C11b AlCr₂ by mBEEF -> heat of formation 0.0 eV per atom [expt.: formation enthalpy -32.7 kJ/mol (C11)]